DFT results

1. an NbOI2-type monolayer of NbOBr2, at +4% biaxial strain, in a form with the cell's two metals shifted opposite ways, on the polar form's lattice: DFT (PBEsol) (remark: not checked against measurements) ΔE relative to the polar phase 17.30 meV per 8-atom cell
2. an NbOI2-type monolayer of NbOCl2, in a form with no polar shift, on its own relaxed lattice: DFT-LDA (remark: not checked against measurements) ΔE relative to the polar phase 1.65 meV per 8-atom cell
3. NbOI2-structured NbOI2 in the monolayer limit, biaxial strain ε = +2%, zero polar displacement, lattice fixed to that of the polar phase: DFT-LDA (remark: not checked against measurements) ΔE relative to the polar phase 24.21 meV per 8-atom cell